PBE0-D3(BJ)/SMD//B3LYP-D4 predicts that the aqueous oxidation of the Si-H bond of SiH2(GeH3)-H (a cluster model of SiGe) by peracetic acid (3 further explicit waters, etchant at 1 mol/L, multistep oxidation) (remark: this method missed its lab check) has a Gibbs free energy of the reactant complex relative to the separated reactants at 25 °C of 23.3 kJ mol⁻¹, a G_rel of the intermediate (adduct, 25 °C, separated reactants as reference) of 83.5 kJ mol⁻¹, a ΔG(TS2) vs. separated reactants (O–H formation, Si–H and O–O scission, H transfer, 25 °C) of 115.8 kJ mol⁻¹ and a ΔG of the product complex vs. separated reactants (25 °C) of -392.6 kJ mol⁻¹.
r²SCAN+rVV10 gives Mo(NtBu)2(NMe2)2 adsorbed on TiN(111), with a full layer of O in the places of the next N (undissociated, 0.68 molecules/nm²) (remark: an idealized termination; a bond of the surface opens) a min. d(N–Ti), adsorbate N to surface Ti of 2.05 angstrom, a largest change in d(Mo–N) from the free to the adsorbed molecule of 0.172 angstrom and a largest change in d(C–N) from the free to the adsorbed molecule of 0.040 angstrom.
ωB97M-V/SMD//B3LYP-D4 with 12 explicit outer waters predicts that [AlCl(OH)(H2O)4]⁺ in aqueous solution (octahedrally coordinated, singlet spin state) has a net IAO charge on the outer-sphere waters of 0.41 e.
r²SCAN+rVV10//PBE0-D3(BJ) predicts that the gas-phase reaction AlBrI2 → AlI2 + Br (remark: not checked against measurements) has a reaction enthalpy at 298 K of 392.6 kJ mol⁻¹.
PBEsol on rescaled r²SCAN geometries gives the Ti_Ru-C_i pair in Ru (ruthenium) in P6_3/mmc (4.52 Å pair in a 96-site cell, 1 host atom common to both first shells, C–Ru coordination number 6) (remark: not checked against measurements; may not be converged with the k-mesh) a binding energy of the complex (positive if association is favoured) of 0.056 eV.
LDA gives Er-doped polar orthorhombic ZrO2 (Pca2₁) with Er on 6.25% of cation sites and charge-compensating vacancies on 1.56% of O sites ((001) thin film under +2% epitaxial strain, equal biaxial, one Zr30Er2O63 SQS supercell, single-domain, Cartesian 1 along the longest lattice vector of the polar cell, 3 along +P with fluorite as the zero of polarization) (remark: not checked against measurements) an elastic constant C11 of 303 GPa, an elastic constant C22 of 359 GPa, an elastic constant C33 of 334 GPa, an elastic constant C23 of 115 GPa, an elastic constant C13 of 100 GPa and an elastic constant C12 of 107 GPa.
transition-state theory on r²SCAN+rVV10 gives 1,3-dimethylimidazol-2-ylidene adsorbed on bare tungsten(110) (A = 1.13 nm², P = 10 Pa) a log10 of the equilibrium site occupancy (fraction of sites) by the intact molecule at 250 °C, neglecting reactions of 0.0.
r2SCAN predicts that an extra F atom in amorphous WSi2 (mean over cells) (remark: not checked against measurements; a cell of the glass isn't fully settled; a most stable site has a host atom moved to another place, and a lower one may have been missed; a learned potential made the glass) has a zero-point correction to the solution energy at the most stable site (from F2 gas) of 0.03 eV.
LAK on r²SCAN geometries gives a Zn atom (neighbours O at 1.91, 1.98, 2.08 and 2.24 Å; H at 1.79 Å; nearest metal In at 3.08 Å; 1.79 Å from the defect) at interstitial H (charge -1; as H on metal; nearest metals Zn at 1.8 Å, In at 2.0 Å, Ga at 2.8 Å, Ga at 3.1 Å and In at 3.2 Å) in amorphous InGaZnO4 (remark: such values missed their lab check; a learned potential made the glass; usually not the lowest form at this charge) a ⁶⁷Zn C_Q of -22.5 MHz and an EFG asymmetry parameter η of 0.76.
optB88-vdW//r²SCAN+rVV10 gives MoCl5 adsorbed on a full inhibitor layer of acetylacetone (enol) (bound by Hacac → C5H7O2* + ½ H2; 2.4 per nm²) on bare Pt(111) (1.67 nm² cell) (remark: not checked against measurements) an E_ads of the molecule (negative = bound) of -0.91 eV.
r²SCAN on HSE06 geometries predicts that the O self-interstitial paired with Si incorporated on the Hf sublattice in m-hafnia (spin-1/2 center with charge +1 and roughly C1 symmetry) has a summed spin population Σρ(Hf) of 0.00 electrons, a summed spin population Σρ(O) of 1.01 electrons and a summed spin population Σρ(Si) of -0.01 electrons.
r²SCAN-D4/SMD//B3LYP-D4 predicts that the wet-etch step in which aqueous OH⁻ breaks the Si-H bond of SiGe (modeled as the cluster Si(GeH3)2(OH)-H) (associative attack at 1 molar etchant, with 3 more water molecules included explicitly) (remark: this method missed its lab check; in ωB97M-V/SMD it lies below a neighboring minimum, so is no barrier from that side) has a G(TS3, H transfer) − G(isolated reactants) at 25 °C of 6.8 kJ mol⁻¹.